compound; space group; case; method; remark; result
PtCaAs; P-6m2, no. 187; V_{Ca} (q = 0) (site 2 of 2), 36-atom supercell; r²SCAN+SOC; doubtful; D(E) averaged from about 0.4 eV below to about 0.4 eV above EF 0.494 states/eV per atom
TiWO4; Pmc2_1, no. 26; -; r2SCAN meta-GGA; -; V/N 16.4 Å3/atom
PtMgAs(1 1 0) surface; F-43m, no. 216; film 6.4 angstroms in thickness; HSE06 hybrid DFT; doubtful: it includes the strain energy of another functional's geometry; surface energy per unit area 1.00 J m-2
In2SeS; -; sheet; PBE0@PBE; -; EA 3.88 eV
barium hexafluoronickelate(IV) (BaNiF6); R-3m, no. 166; -; HSE06 hybrid DFT; -; V/N 13.8 Å3/atom
Hf2Nb2S7Te; Cm; N substituting for S (site 2 of 7), 1 in 14; r²SCAN+D3(BJ); doubtful; energy of substitution 0.68 eV
Hf3Rh4In; R-3m; neutral O interstitial, 32-atom cell, from the pure elements; r2SCAN meta-GGA; -; formation energy E_f -3.24 eV
Pd8MnV2; -; (100) film, around 13 Å in thickness, indices relative to the ordered structure's axes, outermost Pd exchanged for Ag; DFT (PBEsol); doubtful; "average nearest-neighbor distance ⟨dNN⟩ 2.574 Å; vertical height h between the lowest and highest atoms 11.96 Å; nearest-neighbour separation between a substitutional atom and the host film 2.718 Å"
Ag2SiSe3; P2_1/c, no. 14; S_{Se} (4-fold site), on 1 of 12 sublattice sites; DFT-LDA; -; "calculated largest spacing between adjacent energy levels near the Fermi level 0.549 eV; calculated energy of the lowest unoccupied state relative to the highest occupied state 0.549 eV"
K2NiF4-type NiRb2F4; -; V_{Rb} (q = 0), vs. pure elements, 28 atoms/cell; N12; doubtful: it includes the strain energy of another functional's geometry; formation energy E_f 4.27 eV
V2WSi2; -; (100) film, about 10 Å thick (on the ordered crystal's own axes), with Mo for the outermost V; rev-vdW-DF2; -; electron work function 4.93 eV
Au2NiLa2(0 1 0) surface; C2/m, no. 12; film 8.0 angstroms in thickness; HSE06 hybrid DFT; doubtful: it includes the strain energy of another functional's geometry; surface energy per unit area 1.03 J m-2
Hf5Si3; P6_3/mcm, no. 193; -; HSE06 hybrid DFT; -; D(E) averaged from about 0.4 eV below to about 0.4 eV above EF 0.363 states/eV per atom
Ga2AgSc8; C2/m, no. 12; V_{Ga} (q = 0), 33-atom supercell; r2SCAN meta-GGA; -; D(E) averaged from about 0.4 eV below to about 0.4 eV above EF 1.118 states/eV per atom
Sc2Y2Ge2N(1 0 0) surface; I4/mmm, no. 139; film 6.4 angstroms in thickness; DFT-LDA; -; calculated band gap 0.00 eV
Ir4Rh4Ni; I4/mmm; (100) surface, 8.0 Å film; r2SCAN meta-GGA; -; electron work function 4.64 eV